DFT results

Compound; Symmetry; Case; Method; Remark; Result
RuCp2 adsorbed on amorphous Al2O3 with 7.2 OH per nm²; -; molecularly adsorbed at 0.90 per nm²; HSE06-D3//r2SCAN+rVV10; "not checked against measurements; one small patch, and a learned potential made the glass; the surface is metastable, as it has a lower form"; adsorption energy, defined as E(adsorbate/surface) − E(surface) − E(free adsorbate) -0.97 eV
zinc-blende SiGe; F-43m; Sn on Ge's site, an ordered alloy, charge 0, atom: Si with 3 Ge at 2.39 Å and 1 Sn at 2.54 Å, 2.5 Å from the defect; r2SCAN ΔSCF; "such values missed their lab check; metastable, as the same atoms form a lower defect; one k-point can split like atoms by about 0.3 eV; the frozen core may make Si's shifts 10 to 20% too large"; "Si 2p BE shift vs. pristine crystal -0.17 eV; initial-state Si 2p binding-energy shift with respect to the pristine crystal -0.16 eV; ΔEB(Si 2p) due to final-state effects (vs. the pristine host) -0.01 eV"
single Zr vacancy in amorphous Zr61Ni39; -; avg. over sites; PBEsol on r2SCAN geometries; "not checked against measurements; a learned potential made the glass; only 2 sites gave a value; sites were chosen for an easy hop of the host's atom"; formation energy referenced to bulk Zr 2.97 eV
adsorbate-free TiN(100); -; "etch step *Ti + *NH2 + HCl(g) → *Ti-Cl + NH3(g) (HCl turning NH2 into NH3; once the site has reacted with 2 HCl), 1.16 nm² supercell"; r2SCAN+rVV10; "not checked against measurements; no saddle was found; the barrier from the intact adsorbed state is unknown"; activation barrier from the start of the path 0.00 eV